Computed values

Within r2SCAN ΔSCF on r2SCAN+rVV10 geometries, a C atom (in C6H19N2Si, which has no bond to the surface; bonded to 3 H and N; C-N 1.46 Å) of reacted SiMe2(NMe2)2 (turned into C6H19N2Si (with H from the slab, with no bond to the surface)) on hydroxylated (001) surface of anatase TiO2 with 4.7 terminal OH groups per nm² (surface concentration Γ = 0.78 nm⁻²) (remark: not checked against measurements; the real surface's full reconstruction is left out; other products may be lower) is found to have a carbon 1s core-level shift (CLS) vs. the C atom with 3 H and one N as nearest neighbours in the free SiMe2(NMe2)2 molecule of 0.09 eV.

A C atom (bonded to 4 Si at 1.87 to 1.88 Å; 3.2 Å from the defect's centre; 3.8 Å into the 4H-SiC from the interface at the Si face (0001) of 4H-SiC) at a C vacancy (charge 0; 6.4 Å into the 4H-SiC from the interface at the Si face (0001) of 4H-SiC) in a stack of SiO2/4H-SiC stack with (0001) and (000-1) interfaces was studied in PBEsol ΔSCF on HSE06 geometries (remark: atoms' shifts narrowly missed their lab check; one small model of the interface), where its C 1s core-level shift (CLS) referenced to the average binding energy inside the 4H-SiC with the defect absent equals -0.10 eV, its initial-state contribution to the C 1s core-level shift relative to the mean line position inside defect-free 4H-SiC equals -0.04 eV and its C 1s binding energy shift due to final-state effects, relative to the average inside the 4H-SiC with the defect absent equals -0.06 eV.